Computed values

r2SCAN+rVV10 gives a gain peak (mostly the O-H stretch of weakly hydrogen-bonded OH bonded to Si) in the infrared difference spectrum (after less before, reacting groups only, field normal to the surface, 20 cm-1 line width) of the step O-H* + Hf(OMe)4 → O-Hf(OMe)3* + MeOH on (101) surface of α-cristobalite SiO2 with 4.9 Q³ silanols/nm² (1.6 nm² supercell) (remark: not checked against measurements; the product may have lower forms) a per-cell gain in infrared absorption intensity, given as that of one equally tall line of 12 km/mol.

r2SCAN+rVV10 gives a gain peak (mostly the scissor of NH2 bonded to Si) in the infrared difference spectrum (after less before, reacting groups only, field normal to the surface, 20 cm-1 line width) of the step N-H* + Hf(NEtMe)4 → N-Hf(NEtMe)3* + HNEtMe on β-Si3N4(0001) (NH2: 6.0 nm⁻², NH: 6.0 nm⁻²) (1.5 nm² supercell) (remark: not checked against measurements; the product may have lower forms) a per-cell gain in infrared absorption intensity, given as that of one equally tall line of 23 km/mol.

r2SCAN+rVV10 predicts that a gain peak (mostly the symmetric C-H stretch of CH3 bonded to O; the lower in wavenumber of 2 such) in the infrared difference spectrum (after less before, reacting groups only, field normal to the surface, 20 cm-1 line width) of the step O-H* + Hf(OMe)4 → O-Hf(OMe)3* + MeOH on hydroxylated α-Al2O3(0001), with 15.3 bridging OH per nm² (1.4 nm² cell) (remark: not checked against measurements; the product may have lower forms) has a per-cell gain in infrared absorption intensity, given as that of one equally tall line of 6.2 km/mol.

r2SCAN+rVV10 predicts that a gain peak (mostly the Ge-H stretch of GeH bonded to two Ge and two Si) in the infrared difference spectrum (after less before, reacting groups only, field normal to the surface, 20 cm-1 line width) of the step GeH3* → GeH* + H2(g) (at two bonded surface atoms (Ge-GeH3 and Ge-H)) on otherwise H-covered Si(110) (1.3 nm² cell) (remark: not checked against measurements; this method's intensities are noisy on Si and Ge, and weak ones by twofold or more; the product may have lower forms) has a per-cell gain in infrared absorption intensity, given as that of one equally tall line of 4.5 km/mol.

r2SCAN+rVV10 predicts that a gain peak (mostly the antisymmetric N-C stretch of CH3 bonded to N) in the infrared difference spectrum (after less before, reacting groups only, field normal to the surface, 20 cm-1 line width) of the step Hf(NMe2)4 → Hf(NMe2)3* + NMe2* on bare Ru(0001) (1.0 nm² cell) (remark: not checked against measurements; the product may have lower forms) has a per-cell gain in infrared absorption intensity, given as that of one equally tall line of 3.8 km/mol.

r2SCAN+rVV10 predicts that a gain peak (mostly the O-C stretch of C bonded to Mo and O; the lower in wavenumber of 2 such) in the infrared difference spectrum (after less before, reacting groups only, field normal to the surface, 20 cm-1 line width) of the step Mo(CO)6 → Mo(CO)5* + CO on hydroxylated monoclinic HfO2(-111), with 2.3 terminal OH and 2.3 bridging OH per nm² (1.3 nm² cell) (remark: not checked against measurements; the product may have lower forms) has a per-cell gain in infrared absorption intensity, given as that of one equally tall line of 34 km/mol.

r2SCAN+rVV10 gives a gain peak (mostly the Si-H stretch of SiH3 bonded to Si) in the infrared difference spectrum (after less before, reacting groups only, field normal to the surface, 20 cm-1 line width) of the step Si2H6(g) → Si2H5* + H* (at two bonded surface atoms (bare Ge and bare Ge)) on otherwise hydrogen-covered germanium (110) face (1.4 nm² supercell) (remark: not checked against measurements; this method's intensities are noisy on Si and Ge, and weak ones by twofold or more; the product may have lower forms) a per-cell gain in infrared absorption intensity, given as that of one equally tall line of 51 km/mol.

r2SCAN+rVV10 predicts that a gain peak (mostly the Si-H stretch of SiH bonded to two Ge and Si) in the infrared difference spectrum (after less before, reacting groups only, field normal to the surface, 20 cm-1 line width) of the step SiH4(g) → SiH3* + H* (at the two atoms of one dimer (bare Si and bare Si)) on clean Si0.5Ge0.5(001)-2×1 (2.5 nm² supercell) (remark: not checked against measurements; this method's intensities are noisy on Si and Ge, and weak ones by twofold or more; the product may have lower forms) has a per-cell gain in infrared absorption intensity, given as that of one equally tall line of 13 km/mol.

r2SCAN+rVV10 gives a gain peak (mostly the C-C stretch of CH bonded to two C) in the infrared difference spectrum (after less before, reacting groups only, field normal to the surface, 20 cm-1 line width) of the step aniline → NHPh* + H* (aniline dissociates at a bond to H) on bare copper (111) substrate (0.9 nm² supercell) (remark: not checked against measurements; the product may have lower forms) a per-cell gain in infrared absorption intensity, given as that of one equally tall line of 2.1 km/mol.